{"compound": "C2Hf3Si", "space_group": "P63/mmc, hexagonal", "system": "substitutional Nb impurity at the Hf site (3-fold site), 1 in 18", "method": "r2SCAN+D3(BJ)", "density of states within about 0.4 eV of the Fermi level [states/eV per atom]": 0.267}
{"compound": "Al4HfTa", "space_group": "F-43m, cubic", "system": "substitutional Sc impurity at the Hf site, 1 in 4", "method": "MS0", "density of states within about 0.4 eV of the Fermi level [states/eV per atom]": 0.400}
{"compound": "Hf5C3Sn2", "space_group": "C2/m", "system": "neutral Sn vacancy, 30-atom cell", "method": "DFT (r2SCAN)", "density of states within about 0.4 eV of the Fermi level [states/eV per atom]": 0.343}
{"compound": "Mg2Pd3Sc", "space_group": "P4/mmm, tetragonal", "system": "neutral H at an interstitial site, 24-atom cell", "method": "WC", "density of states within about 0.4 eV of the Fermi level [states/eV per atom]": 0.431}
{"compound": "Mg15Y", "space_group": "P-6m2", "method": "hybrid DFT (HSE06)", "density of states within about 0.4 eV of the Fermi level [states/eV per atom]": 0.393}
{"compound": "As2Cd2PbSb2Sn", "space_group": "P1, triclinic", "method": "DFT (PBEsol)", "density of states within about 0.4 eV of the Fermi level [states/eV per atom]": 0.133, "energy of mixing from CdSnAsSb and CdPbAsSb in the Cc structure [meV/atom]": 0.193}
{"compound": "Mg6Sn3Sr2", "space_group": "P-62m, hexagonal", "method": "DFT (r2SCAN)", "density of states within about 0.4 eV of the Fermi level [states/eV per atom]": 0.293}
{"compound": "BaRhAl6", "space_group": "P4/mmm", "method": "LDA (VWN)", "density of states within about 0.4 eV of the Fermi level [states/eV per atom]": 0.391}
{"compound": "MnNi", "space_group": "Pmma, orthorhombic", "method": "DFT (LDA)", "density of states within about 0.4 eV of the Fermi level [states/eV per atom]": 1.489, "largest spin moment on one atom [μB]": 0.000}
{"compound": "VPt4SSe9", "space_group": "P3m1", "system": "neutral Pt vacancy (site 3 of 4), 45-atom cell", "method": "r2SCAN+D3(BJ)", "density of states within about 0.4 eV of the Fermi level [states/eV per atom]": 0.427, "spin polarisation near the Fermi level [%]": 32.65, "net spin moment of the cell [μB]": 3.914, "largest spin moment on one atom [μB]": 1.679}
{"compound": "zirconium triselenide (ZrSe3)", "space_group": "P21/m, monoclinic", "system": "substitutional B impurity at the Se site (site 3 of 3), 1 in 24", "method": "HSE06+D3(BJ)", "density of states within about 0.4 eV of the Fermi level [states/eV per atom]": 0.083}
{"compound": "LuPt2Si2", "space_group": "P4/nmm", "method": "hybrid DFT (HSE06)", "density of states within about 0.4 eV of the Fermi level [states/eV per atom]": 0.358}